Simulation summary

Task: estimate the transition-state theory on optB88-vdW//r²SCAN+rVV10 (no better than guessing on published processes) result for the initial uptake of (cyclopentadienyl)tris(dimethylamido)hafnium with no inhibitor on bare Mo(110) versus amorphous SiO2 with 4.1 OH per nm² (precursor at 10 Pa) (remark: r2SCAN+rVV10 missed its lab check on sticking probabilities; first steps on ideal surfaces, not a film's selectivity; one patch of a glass that a learned potential made; the slab has a lower form; this approach missed its lab check on selectivity; uptake on Mo(110) may be too high).
Answer: log10[uptake rate on Mo(110) / uptake rate on SiO2] at 150 °C 0.0, log10[uptake rate on Mo(110) / uptake rate on SiO2] at 250 °C 0.0 and log10[uptake rate on Mo(110) / uptake rate on SiO2] at 350 °C 0.0